Task: estimate the r2SCAN + defect scattering theory result for C at an interstitial site in Cu3Al in Pmmn, No. 59 (with lattice parameters ordered a < b) (remark: not checked against measurements).
Answer: Tr(Δρ0)/(3c) (c → 0) 12.0 μΩ cm per at.%, Δρ0,a/c in the dilute limit 9.71 μΩ cm per at.%, Δρ0,b/c in the dilute limit 13.4 μΩ cm per at.% and c-axis residual resistivity per atomic percent in the dilute limit 12.9 μΩ cm per at.%

Q: What does r2SCAN+rVV10 give for the band of the antisymmetric Si-H stretch of SiH2 bonded to C and Si (one mode per cell) at the reacting site after the step Si2H6(g) → Si2H5* + H* (at the two atoms of one dimer (bare Si and bare C)) on clean 2×1-reconstructed Si(001) surface (2.4 nm² supercell) (remark: not checked against measurements; this method's intensities are noisy on Si and Ge, and weak ones by twofold or more; the product may have lower forms)?
A: The surface-normal component of the infrared intensity per cell is 1.5 km/mol.

Q: What does BEEF-vdW on rescaled rev-vdW-DF2 geometries give for As in place of one Ni atom 5.0 Å below the Ni/Si-terminated NiSi(010) surface (axes b < a < c) (remark: the same calculation in rev-vdW-DF2 missed its lab check on pure metals)?
A: The formation energy of substitutional As on the Ni site relative to AsH3(g) − 3/2 H2(g) and ferromagnetic Ni(s) is 2.75 eV.

Task: estimate the B3LYP-D4/C-PCM result for the first transition state in the aqueous cleavage of the Si-O bond of Si(CH3)3-OSiH3 (a cluster model of a low-k organosilicate) by H2O2 (keeping its O-O bond) (3 further explicit waters, etchant at 1 mol/L, associative path; at this point: Si-O forms and 2 H transfers).
Answer: Si–O_LG distance (LG: leaving group) 1.859 Å, modulus of the imaginary frequency ωi 141 cm⁻¹, interatomic distance r(Si-O) for the developing bond 1.991 Å and forming bond–leaving group bond angle 169 degrees

Task: estimate the LAK on r2SCAN geometries result for an In atom (neighbours O at 2.04, 2.04, 2.13, 2.15 and 2.59 Å; nearest metal In at 3.12 Å; 3.61 Å from the defect) at an O vacancy holding one H (charge 0; as H on metal; the missing O was bonded to 2 In and 1 Zn; nearest metals Zn at 1.8 Å, In at 2.1 Å, In at 2.4 Å, Zn at 2.9 Å and Ga at 3.6 Å) in amorphous In-Ga-Zn oxide (In:Ga:Zn = 2:1:2) (remark: a learned potential made the glass; this form is never the stable one in HSE06).
Answer: s-projected atomic spin population (PAW sphere) -0.001 electrons, p component of the local spin magnetization in the PAW sphere 0.000 electrons and d-projected spin population within the atomic PAW sphere 0.000 electrons

Q: What does r2SCAN-D4//ωB97X-D3(BJ) give for the gas-phase ion-pair formation e⁻ + P(vinyl)3 → P(vinyl)2⁺ + C2H3⁻ + e⁻ (remark: not checked against measurements)?
A: The thermochemical reaction threshold ΔE(0 K) is 9.90 eV.

Q: What does hybrid DFT (HSE06) give for SrAuSi3 in I4mm, No. 107 (after r2SCAN structural relaxation)?
A: The Sharvin conductance per unit area through the (001) plane is 0.162 ×10¹⁵ S/m², the Sharvin conductance per unit area through the (100) plane is 0.472 ×10¹⁵ S/m², the Sharvin conductance per unit area through the (110) plane is 0.487 ×10¹⁵ S/m², the Sharvin conductance per unit area through the (101) plane is 0.441 ×10¹⁵ S/m² and the Sharvin conductance per unit area through the (111) plane is 0.469 ×10¹⁵ S/m².

Q: What does hybrid DFT (HSE06) give for substitutional Pb on the In site in indium gallium zinc oxide (ZnInGaO4) in R3m, No. 160 (μi = μi(pure element) for every species) (remark: not checked against measurements)?
A: The ΔHf (EF = E_VBM + Eg/2) is 1.69 eV, the stable charge state q at midgap EF is 1 e, the ΔEf(q = +1) with the Fermi energy at the VBM is 0.17 eV and the ΔEf(q = -1) with the Fermi energy at the VBM is 5.52 eV.